Compound  Symmetry  Case  Functional  Distance between the Ru-Ru neighbours that the load stretches most (at 0% tensile strain) [Å]  Distance between the Ru-Ru neighbours that the load stretches most (at 1% tensile strain) [Å]  Distance between the Ru-Ru neighbours that the load stretches most (at 2.5% tensile strain) [Å]  Distance between the Ru-Ru neighbours that the load stretches most (at 5% tensile strain) [Å]  Distance between the Ru-Ru neighbours that the load stretches most (at 7.5% tensile strain) [Å]
Ru  Fm-3m  under a constant hydrostatic pressure of 8 GPa, in tension along [100], other stresses relaxed, stress and strain counted from the hydrostatic state  r2SCAN  2.656  2.665  2.679  2.704  2.730